| crystal | space group | case | method | remark | result |
|---|---|---|---|---|---|
| PuGe2 | C2/c, #15 | +2.25% axial strain along [001] at fixed cross-section | DFT-PBEsol | doubtful: the cells may differ in a second way, such as a distortion that only some of them made, so their differences needn't come from the stated change | ⟨dNN⟩ 2.647 angstrom; shortest Ge–neighbor distance in the first coordination shell 2.444 angstrom; longest Ge bond length in the first coordination shell 2.552 angstrom |
| TiSiGe | P2/c | -4.5% biaxial strain in the (010) plane, other dimensions held | DFT-r2SCAN | - | ⟨dNN⟩ 2.510 angstrom; shortest Ti–neighbor distance in the first coordination shell 2.515 angstrom; longest Ti bond length in the first coordination shell 3.179 angstrom |